Task: estimate the r2SCAN result for SnSbSF3 in P1.
Answer: formation energy from the elements -1.77 eV/atom

Q: What does r2SCAN give for cubic Li-Pt compound LiPt in Pm-3m?
A: The formation energy from the elements is -0.51 eV/atom.

Q: What does r2SCAN give for Li5(O2)F3 in P-6m2?
A: The formation energy from the elements is -2.48 eV/atom.

Task: estimate the r²SCAN+rVV10 result for tetragonal WSF4 in I4mm.
Answer: formation energy from the elements -2.31 eV/atom

Task: estimate the HSE06 result for orthorhombic BaPbGa4O8 (barium lead gallium oxide) in Imm2.
Answer: formation energy from the elements -2.01 eV/atom

Task: estimate the r²SCAN+rVV10 result for KICl2 in Pnma.
Answer: formation energy from the elements -1.30 eV/atom

Task: estimate the r²SCAN+rVV10 result for ScI3 in P63/mmc.
Answer: formation energy from the elements -1.29 eV/atom
Experiment gives ScI3 (FeCl3 type, R-3) a formation enthalpy of -552 kJ/mol (298 K).

Task: estimate the r²SCAN+rVV10 result for rhombohedral Ba4Ti3SnO12 (barium titanium tin oxide) in R3m.
Answer: formation energy from the elements -3.26 eV/atom

Q: What does r²SCAN+rVV10 give for Ga2Te2Se in Cc?
A: The formation energy from the elements is -0.48 eV/atom.

Q: What does r2SCAN give for orthorhombic Mg-Cd-In compound MgCdIn in Imm2?
A: The formation energy from the elements is -0.06 eV/atom.

Task: estimate the rev-vdW-DF2 result for Cs2Au2Cl5 in Cmmm.
Answer: formation energy from the elements -1.22 eV/atom

Q: What does r²SCAN+rVV10 give for ZrAsTe in P4/nmm?
A: The formation energy from the elements is -0.98 eV/atom.